r²SCAN gives PdRuF6 (space group R-3) a highest phonon frequency of 647 cm-1, a highest longitudinal phonon frequency at gamma of 647 cm-1, a mean phonon frequency of 288 cm-1, a Debye temperature of the mean phonon frequency of 552 K, a widest phonon gap of 44 cm-1 and a zero point energy of 53.5 meV/atom.
r2SCAN with spin–orbit coupling predicts that positive charge carriers (holes) in CuAlSnSe4 (space group I-4) (remark: The undoped crystal's own electrons and holes change the coefficient by 10 μV/K or more up to 10¹⁸ per cm³ at 900 K, and the second set's often at heavier doping and lower temperature too. Those values hang on the gap, and on giving electrons and holes the same relaxation time. r2SCAN usually makes a gap too narrow. HSE06 gives these bands a gap of 1.52 eV) has a Seebeck coefficient at 300 K (doping 1e+18 per cm³) of 545 μV/K, a Seebeck coefficient at 300 K (doping 1e+19 per cm³) of 354 μV/K, a Seebeck coefficient at 300 K (doping 1e+20 per cm³) of 194 μV/K and a Seebeck coefficient at 300 K (doping 1e+21 per cm³) of 89 μV/K.
r²SCAN gives tetragonal ZrOS (space group P4/nmm) (at 300 K) a frequency below which heat is carried in 100 nm grains (50%) of 163 cm-1 and a frequency below which heat is carried in 100 nm grains (90%) of 454 cm-1.
r²SCAN gives SrGeF (space group R-3m) a mean phonon frequency (Sr) of 126 cm-1, a mean phonon frequency (Ge) of 161 cm-1 and a mean phonon frequency (F) of 232 cm-1.
r2SCAN+rVV10 predicts that AlSiS3 (space group P-31m) (remark: without LO-TO splitting) has a highest zone-center phonon frequency of 622 cm⁻¹.
r²SCAN predicts that CuZn2GaS4 (space group I-42m) (at 600 K) has a lattice thermal conductivity within one 100 nm grain (a) of 3.3 W/(m K), a lattice thermal conductivity within one 100 nm grain (b) of 3.3 W/(m K) and a lattice thermal conductivity within one 100 nm grain (c) of 3.5 W/(m K).
r2SCAN+rVV10 gives Mg3ZnTe4 (space group P-43m) an isochoric specific heat at 298 K of 0.290 J/(g K).
r²SCAN gives K2CdO2 (space group Pbcn) (remark: without LO-TO splitting) a highest zone-center phonon frequency of 448 cm⁻¹.
r2SCAN+U gives Sr3Cr(BO3)3 (space group R-3) (temperature: 600 K) a lattice thermal conductivity (a) of 1.6 W/(m K), a lattice thermal conductivity (b) of 1.6 W/(m K) and a lattice thermal conductivity (c) of 2.3 W/(m K).
r²SCAN gives defect chalcopyrite HgIn2Te4 (space group I-4) a refractive indices for light polarised (across c) of 3.127 and a refractive indices for light polarised (along c) of 3.096.
r2SCAN+U predicts that CoTiF6 (space group R-3) has a highest phonon frequency of 713 cm-1, a highest longitudinal phonon frequency at gamma of 713 cm-1, a mean phonon frequency of 296 cm-1, a Debye temperature of the mean phonon frequency of 568 K, a widest phonon gap of 87 cm-1 and a zero point energy of 55.1 meV/atom.
r²SCAN predicts that magnesium ditantalate (space group Pmn2_1) has a formation energy of -3.06 eV per atom.